{"compound": "Rb2TiO3", "space_group": "Cmcm, orthorhombic", "method": "r2SCAN meta-GGA", "density [g/cm³]": 3.53, "energy above competing phases [meV/atom]": 25, "cohesive energy [eV/atom]": 5.05}
{"compound": "BaCu2O4", "space_group": "C2/m", "method": "r2SCAN meta-GGA", "shear modulus [GPa]": 26, "Young's modulus [GPa]": 68}